Calculated properties

formula; space group; method; E_form [eV per atom]
orthorhombic CaPdAu₃; Cmcm; r2SCAN; -0.52
monoclinic C₄H₁₂N₂S₂Zn; C2/c; r²SCAN+rVV10; -0.24
rhombohedral CoMn₃O₈; R3̄m; r²SCAN+U+rVV10; -1.53
orthorhombic Pd₂PtGa; Fmmm; r2SCAN; -0.49
monoclinic strontium scandate (SrSc₂O₄); C2/c; r2SCAN; -3.62
In3AlF6; Immm; r2SCAN; -2.59
orthorhombic CsPbCl₅; Immm; r²SCAN+rVV10; -1.35
monoclinic Cs₂Co₂PaO₆; P2₁/m; r²SCAN+U; -2.20
monoclinic Y₄AsTe₂Se; P2/m; r²SCAN+rVV10; -1.80
orthorhombic Ta₃Rh₄Cu; Pmma; r2SCAN; -0.46
hexagonal Ta₆O₁₃(TeO₃)₂; P6₃/m; r²SCAN+rVV10; -2.69
orthorhombic MoCr₂Ga; Ama2; r2SCAN; 0.02
orthorhombic RbMnAuTe₂; Cmme; r²SCAN+rVV10; -0.69
monoclinic iron tetraphosphide (FeP₄); P2₁/c; r2SCAN; -0.29
cubic MgHfAgAu; F4̄3m; r2SCAN; -0.35
triclinic C₇H₁₁NOS; P1̄; r²SCAN+rVV10; -0.23